Simulation summary

GGA-PBE gives PbHgSSe (space group Pmm2) (remark: doubtful) a N(E) within ~0.2 eV of EF of 0.103 states/eV per atom. PBE+D3(BJ) predicts that Cd2HgS2Se (space group P3m1) (-0.8% biaxial strain in the (0001) plane) has a volume per atom of 26.5 Å³ per atom. GGA-PBE predicts that GeSi2O6 (space group C222) has an enthalpy of formation of -2.35 eV/atom. PET-OMat-S (machine-learned potential) predicts that TaW4Mo3 (space group Cmmm) (-1% uniaxial strain along [010]) has a volume per atom of 16.2 Å³ per atom. GLLB-SC gives WMoS₃Se (space group P3m1) (+3% biaxial strain in the (0001) plane, other dimensions held) a theoretical energy gap of 0.80 eV. MACE-MPA-0 (machine-learned potential) gives Li₂BiNbO₆ (space group R-3) a c44 of 79.17 GPa, a Poisson's ratio from the Hill-averaged bulk and shear moduli of 0.259, a longitudinal wave velocity of the polycrystalline aggregate of 6.040 km/s, a shear sound speed (polycrystalline) of 3.444 km/s and a Debye temperature ΘD from the average sound velocity of 499.1 K. GGA-PBE predicts that cubic palladium disulfide (remark: doubtful: it includes the strain energy of another functional's geometry) has an energy relative to the Pbca phase of 33.26 meV per atom. LAK predicts that CdIn₂GeO₆ (space group P-6m2) has a N(E) within ~0.2 eV of EF of 0.070 states/eV per atom. HSE06@PBE predicts that BaSrHfZrO₆ (space group Pmmm) has a theoretical energy gap of 5.28 eV. GGA-PBEsol predicts that InAl₃Sb₂As₂ (space group Amm2) has a shear modulus (VRH average) of 30.05 GPa, a VRH Young's modulus of 76.87 GPa, a Poisson's ratio from the Hill-averaged bulk and shear moduli of 0.279, a Vickers hardness (empirical model) of 4.537 GPa and a longitudinal wave velocity of the polycrystalline aggregate of 4.674 km/s. PET-MAD-S 1.6+D3(BJ) (machine-learned potential) gives willemite-II Si3N4 (space group I-43d) (+0.8% uniaxial strain along [001]) an E_strained − E_unstrained of 0.437 meV per atom and a uniaxial stress σ (positive in tension) of 1.900 GPa. PET-OMAD-S (machine-learned potential) predicts that Ge2HfN4 (space group Pm) (+3% biaxial strain in the (010) plane) has an E_strained − E_unstrained of 23.00 meV per atom and a mean in-plane stress σ∥ (positive = tensile) of 8.798 GPa. GGA-PBEsol gives Ge₅SiN₈ (space group I-4) a cell parameter a of 6.798 Å, a c of 6.741 Å, a density ρ of 5.365 g/cm3, an average nearest-neighbor distance ⟨dNN⟩ of 1.815 Å, a d_min(Si–first shell) of 1.761 Å and a first-shell Si bond distance (max.) of 1.761 Å. GW (G₀W₀@PBE) gives CsCl-type cesium bromide (-1.2% biaxial strain in the (110) plane) a theoretical lowest direct band-gap energy E_dir of 6.938 eV. In the lab, unstrained CsBr (Pm-3m) shows a band gap of 7.3 eV. GGA-PBE predicts that SnSi3 (space group P-4m2) has a Debye temperature ΘD from the average sound velocity of 426.3 K. GGA-PBE gives Sr₂NbTiO₆ (space group P4/mmm) (+1% uniaxial strain along [001]) a mean transverse normal strain of -0.205 %.